Computed values

amorphous In-Ga-Zn-O (In:Ga:Zn = 5:1:3), Ga atom (bonded to 4 O; 3.71 Å from the defect) at an O vacancy holding one H (charge +1; as H on metal; the missing O was bonded to 4 In; nearest metals In at 2.0 Å, In at 2.0 Å, In at 2.3 Å, In at 3.6 Å and In at 3.6 Å); LAK on r²SCAN geometries (remark: such values missed their lab check; a learned potential made the glass); ⁷¹Ga quadrupolar coupling constant C_Q -16.0 MHz
amorphous gallium-zinc oxide (5:1 Ga:Zn), Ga atom (with a share of the trapped electrons; neighbours O at 1.92, 1.93 and 1.99 Å; nearest metal Ga at 2.53 Å; 1.47 Å from the defect) at an O vacancy (charge 0; the missing O was bonded to 3 Ga; nearest metals Ga at 1.5 Å, Ga at 1.6 Å, Ga at 2.3 Å, Ga at 3.4 Å and Ga at 3.4 Å); r²SCAN (remark: such values missed their lab check; a learned potential made the glass); ⁷¹Ga quadrupolar coupling constant C_Q 26.7 MHz; EFG tensor asymmetry 0.76
amorphous gallium-zinc oxide (2:1 Ga:Zn), Ga atom (bonded to 4 O at 1.81 to 1.95 Å), defect-free quenched configuration #6; HSE06 on r²SCAN geometries (remark: such values missed their lab check; a learned potential made the glass); ⁷¹Ga quadrupolar coupling constant C_Q 23.7 MHz
amorphous Ga-Zn oxide (Ga:Zn = 1:1), Ga atom (bonded to 4 O at 1.82 to 1.88 Å) (the lower in coupling of 2 such), defect-free, quenched sample 3; HSE06 on r²SCAN geometries (remark: such values missed their lab check; a learned potential made the glass; the sign means little, as η is near 1); ⁷¹Ga quadrupolar coupling constant C_Q -12.8 MHz
amorphous indium-gallium oxide (1:5 In:Ga), Ga atom (bonded to 4 O; 3.01 Å from the defect) at an O vacancy holding two H (charge 0; as two H on metals; the missing O was bonded to 1 In and 2 Ga; nearest metals Ga at 2.0 Å, In at 2.0 Å, Ga at 2.4 Å, Ga at 3.0 Å and Ga at 3.2 Å); LAK on r²SCAN geometries (remark: such values missed their lab check; a learned potential made the glass; the sign means little, as η is near 1); ⁷¹Ga quadrupolar coupling constant C_Q -15.6 MHz
amorphous In-Ga-Zn-O (In:Ga:Zn = 1:4:1), Ga atom (bonded to 4 O; 3.36 Å from the defect) at an O vacancy (charge +2; the missing O was bonded to 3 Ga; nearest metals Ga at 1.7 Å, Ga at 2.3 Å, Ga at 2.3 Å, Ga at 3.4 Å and Ga at 3.6 Å); LAK on r²SCAN geometries (remark: such values missed their lab check; a learned potential made the glass); ⁷¹Ga quadrupolar coupling constant C_Q -13.8 MHz
amorphous In-Ga oxide (In:Ga = 1:2), Ga atom (with a share of the trapped electrons; neighbours O at 1.88, 1.88 and 1.93 Å; nearest metal Ga at 2.78 Å; 1.5 Å from the defect) at an O vacancy (charge 0; the missing O was bonded to 2 In and 2 Ga; nearest metals Ga at 1.5 Å, In at 1.8 Å, In at 2.2 Å, Ga at 2.5 Å and Ga at 3.7 Å); LAK on r²SCAN geometries (remark: such values missed their lab check; a learned potential made the glass); ⁷¹Ga quadrupolar coupling constant C_Q 23.6 MHz; EFG tensor asymmetry 0.48
non-crystalline Ga2O3, Ga atom (bonded to 5 O at 1.91 to 2.14 Å), defect-free quenched configuration #5; HSE06 on r²SCAN geometries (remark: such values missed their lab check; a learned potential made the glass); ⁷¹Ga quadrupolar coupling constant C_Q 16.5 MHz
amorphous indium-gallium oxide (1:1 In:Ga), Ga atom (bonded to 4 O; 3.22 Å from the defect) at interstitial H (charge -1; as H on metal; nearest metals In at 1.8 Å, In at 2.2 Å, In at 2.5 Å, Ga at 3.0 Å and Ga at 3.2 Å); HSE06 on r²SCAN geometries (remark: such values missed their lab check; a learned potential made the glass; usually not the lowest form at this charge; the sign means little, as η is near 1); ⁷¹Ga quadrupolar coupling constant C_Q 14.3 MHz
amorphous In-Ga-Zn-O (In:Ga:Zn = 2:3:1), Ga atom (with a share of the trapped electrons; neighbours O at 1.88, 1.88 and 1.91 Å; nearest metal In at 2.58 Å; 3.11 Å from the defect) at an O vacancy holding one H (charge -1; as H on metal; the missing O was bonded to 3 In; nearest metals In at 1.8 Å, In at 2.3 Å, In at 2.5 Å, Zn at 2.9 Å and Ga at 3.0 Å); HSE06 on r²SCAN geometries (remark: such values missed their lab check; a learned potential made the glass; metals trap two of the electrons, and in HSE06 such forms are almost never as stable as charge +1); ⁷¹Ga quadrupolar coupling constant C_Q -9.6 MHz; EFG tensor asymmetry 0.86
amorphous In-Ga-Zn-O (In:Ga:Zn = 1:1:2), Ga atom (bonded to 4 O at 1.80 to 1.88 Å), defect-free quenched configuration #8; HSE06 on r²SCAN geometries (remark: such values missed their lab check; a learned potential made the glass); ⁷¹Ga quadrupolar coupling constant C_Q -12.3 MHz
amorphous In-Ga oxide (In:Ga = 3:1), Ga atom (bonded to 5 O; 3.72 Å from the defect) at interstitial H (charge +1; as a hydroxyl; nearest metals In at 2.7 Å, In at 2.7 Å, In at 2.8 Å, Ga at 3.1 Å and In at 3.5 Å); r²SCAN (remark: such values missed their lab check; a learned potential made the glass); ⁷¹Ga quadrupolar coupling constant C_Q 19.3 MHz; EFG tensor asymmetry 0.66
a-InGaZnO4 (cooling rate 3 K/ps), Ga atom (bonded to 5 O; 3.64 Å from the defect) at interstitial H (charge +1; as a hydroxyl; nearest metals Ga at 2.4 Å, Zn at 2.5 Å, In at 2.9 Å, Zn at 3.0 Å and Ga at 3.3 Å); HSE06 on r²SCAN geometries (remark: such values missed their lab check; a learned potential made the glass; the sign means little, as η is near 1); ⁷¹Ga quadrupolar coupling constant C_Q -17.6 MHz